DFT results

According to r²SCAN, SrZn2In2 [I4/mmm, #139] has an interband ε2 (0.5 eV) of 32, an interband ε2 (0.75 eV) of 23, an interband ε2 (1 eV) of 15, an interband ε2 (1.25 eV) of 16, an interband ε2 (1.5 eV) of 16 and an interband ε2 (2 eV) of 22.

According to r²SCAN, Y2VB6 [P6/mmm, #191] has an interband ε2 (0.5 eV) of 11, an interband ε2 (0.75 eV) of 14, an interband ε2 (1 eV) of 14, an interband ε2 (1.25 eV) of 18, an interband ε2 (1.5 eV) of 22 and an interband ε2 (2 eV) of 18.